Simulation summary

| Crystal | Symmetry | System | Method | E_vac − EF [eV] |
|---|---|---|---|---|
| RuSc2Tc3 | P63/mmc, hexagonal | (21-30) slab | r2SCAN | 3.81 |